DFT results

Within HSE06 on r2SCAN geometries, an H atom (neighbours Zn at 1.73 Å (which has 3 O), In at 2.06 Å (5 O), In at 2.29 Å (5 O); nearest O at 2.72 and 2.76 Å) at an O vacancy holding one H (charge -1; as H on metal; the missing O was bonded to 2 In and 2 Zn; nearest metals Zn at 1.8 Å, In at 2.1 Å, Zn at 2.1 Å, In at 2.4 Å and Ga at 3.3 Å) in amorphous InGaZnO4 (cooled at 270 K/ps) (remark: such values missed their lab check, which had only other elements; a learned potential made the glass; it may ionize in a larger cell; metals trap two of the electrons, and in HSE06 such forms are almost never as stable as charge +1) is found to have a quadrupolar coupling C_Q(²H) of 0.040 MHz and an electric field gradient asymmetry parameter of 0.70.